Calculated properties

1. pyrite-type PtP2 in Pa-3, (001) surface, 11.4 Å film: PBEsol electron affinity χ 5.2 eV
2. HfSSe, 2D sheet: LDA electron affinity χ 5.4 eV
3. Mg2Zn2S3Se (11-20) surface in P3m1, No. 156, d_slab = 3.9 Å: WC electron affinity χ 3.1 eV
4. AlBN2, (11-20) film, about 7 Å thick, with Sb for the outermost N: PBE electron affinity χ 3.9 eV
5. 3R-ZrCl2, 2D sheet, 1-layer slab: PBE+rVV10L electron affinity χ 3.0 eV
6. WS2, neutral Vac_W in a sheet, 36-atom supercell: PBE electron affinity χ 5.4 eV
7. SnIrO4 (110) surface in I41md, No. 109, d_slab = 9.3 Å: PBEsol electron affinity χ 6.2 eV
8. Ba2HfO4 in I4/mmm, (001) surface, 20.3 Å film: PBEsol electron affinity χ 0.8 eV